Computed values

Within DFT-r2SCAN, HfPd9Al2 (P4/mmm) (remark: metallic, and in good metals electrons carry most of the heat) is found to have a bulk over shear modulus of 2.82, a longitudinal sound speed of 4.96 km/s, a transverse sound speed of 2.43 km/s, a mean sound speed of 2.73 km/s, a Debye temperature of 330 K and a minimum lattice thermal conductivity of 0.90 W/(m K).

Within r2SCAN+rVV10, Na3DyI6 (C2, monoclinic) (remark: 4f levels left out) is found to have an energy above hull of 9 meV/atom, a density of 4.42 g/cm³ and a formation energy with spin-orbit coupling of -1.501 eV/atom.

Within DFT-r2SCAN, Rh2CuIn (Fm-3m, cubic) is found to have an interband ε2 (3 eV) of 10 and an interband ε2 (5 eV) of 4.6.

BaCaPb (Pnma) was studied in DFT-r2SCAN, where its volume equals 39 Å³/atom.

Within DFT-r2SCAN, CaZn4Sn3 (P4/mmm, tetragonal) is found to have a permittivity at 633 nm (ε1) of 1.7 and a permittivity at 633 nm (ε2) of 22.

Within r2SCAN shifted to the HSE06 gap, SrCd2P2 (P-3m1, trigonal) is found to have a refractive index at 589 nm (across c) of 3.63 and a refractive index at 589 nm (along c) of 3.51.

Within DFT-HSE06, Cs2LiIrF6 (Fm-3m, cubic) is found to have a calculated least direct gap of 4.41 eV, a calculated band gap with spin-orbit coupling of 4.12 eV and a calculated least direct gap with spin-orbit coupling of 4.12 eV.

Mn3N4 (Pnma, orthorhombic) was studied in DFT-r2SCAN, where its magnetic moment equals 0.0 μB/atom.

Within DFT-r2SCAN, Cd3(AsO4)2 (cadmium arsenate) (P21/c, monoclinic) is found to have an electrons per atom (filled shells, Cd 4d) of 9.9, a band centre from the valence band top (filled shells, Cd 4d) of -6.03 eV, an electrons per atom (filled shells, As 4s) of 0.5, a band centre from the valence band top (filled shells, As 4s) of -8.26 eV, an electrons per atom (filled shells, As 4p) of 1.2 and a band centre from the valence band top (filled shells, As 4p) of -4.38 eV.

Within r2SCAN+rVV10, NaLa6OsI12 (R-3, rhombohedral) is found to have a shear modulus of 10.1 GPa, a Young's modulus of 25.4 GPa, a Poisson ratio of 0.26, a density of 5.16 g/cm³, a hydrostatic bulk modulus of 17.2 GPa and a universal anisotropy index of 0.94.

KTlSe3 (Cmc21, orthorhombic) was studied in r2SCAN+rVV10, where its energy above hull equals 22 meV/atom, its cohesive energy equals 2.90 eV/atom, its density equals 5.48 g/cm³ and its formation energy with spin-orbit coupling equals -0.597 eV/atom.

Within DFT-r2SCAN, MgZrPt2Zn2 (P-3m1, trigonal) is found to have an electrons per atom (filled shells, Zr 4d) of 3.2, a band centre from the Fermi level (filled shells, Zr 4d) of -2.68 eV, an electrons per atom (filled shells, Pt 5d) of 9.2, a band centre from the Fermi level (filled shells, Pt 5d) of -3.53 eV, an electrons per atom (filled shells, Zn 3d) of 10 and a band centre from the Fermi level (filled shells, Zn 3d) of -7.39 eV.

Within DFT-r2SCAN, Zr4In2N (I41/amd, tetragonal) is found to have a resistivity times mean free path along worst axis of 41.6 ×10⁻¹⁶ Ω m².

Sr5Ag3 (I4/mcm, tetragonal) was studied in DFT-r2SCAN, where its formation energy equals -0.2 eV/atom.

Within DFT-r2SCAN, La3Ta2As2N4 (I4/mmm, tetragonal) is found to have an interband ε2 (3 eV) of 10 and an interband ε2 (5 eV) of 7.7.

When Ga0.2Al0.8Sb (alloy, F-43m) is measured, the band gap is 1.49 eV (300 K, cast ingot, p-type 8.6e17 to 2.8e18 cm-3, optical). Within DFT-HSE06, ordered Ga0.2Al0.8Sb (Imm2, orthorhombic) is found to have a calculated band gap of 1.6 eV.

Within DFT-r2SCAN, Y2Ni2Rh5Zn (P4/mbm, tetragonal) is found to have a volume of 16 Å³/atom.

ZrW14Mo (Cmmm) was studied in DFT-r2SCAN, where its colour CIELAB (L*) equals 80, its colour CIELAB (a*) equals 1, its colour CIELAB (b*) equals 2 and its colour CIELAB (C*) equals 2.

Within r2SCAN+rVV10, La2SnTe4 (C2/m, monoclinic) is found to have a mean Bader basin volume (La) of 24.1 Å³, a mean Bader basin volume (Sn) of 26.0 Å³ and a mean Bader basin volume (Te) of 48.8 Å³.

Within DFT-r2SCAN, ZnTi4N2S (P-6m2, hexagonal) is found to have a formation energy of -1.4 eV/atom.

SrNi4Cu8 (I4/mmm, tetragonal) was studied in DFT-r2SCAN, where its formation energy equals 0.0 eV/atom.

Within r2SCAN+U, LaCrTeO6 (P-31c, trigonal) is found to have a mean spins with what they induce (Cr) of 3 μB.

V3C2As (P63/mmc, hexagonal) was studied in DFT-r2SCAN, where its mean Bader charge (V) equals 1.43 e, its mean Bader charge (C) equals -1.70 e and its mean Bader charge (As) equals -0.89 e.

Within DFT-r2SCAN, ScNbAl4 (F-43m, cubic) is found to have a field gradient Vzz (Sc) of 0.00 ×10²¹ V/m², a field gradient Vzz (Nb) of 0.00 ×10²¹ V/m², a field gradient Vzz (Al) of 0.38 ×10²¹ V/m², a field gradient's asymmetry (Al) of 0.00, a quadrupole coupling size (Al) of 1.35 MHz and a highest NQR line (Al) of 0.405 MHz.